With rev-vdW-DF2 on r2SCAN+rVV10 geometries, we obtain for single Pb atom on freestanding GaSe monolayer with one Se vacancy in the top Se layer (remark: not checked against measurements; from below, a trap on the path costs more to leave; assumes that the spin changes freely) a barrier to pass through the sheet from where it lands (from above) of 1.99 eV and a barrier to pass through the sheet from where it lands (from below) of 0.85 eV.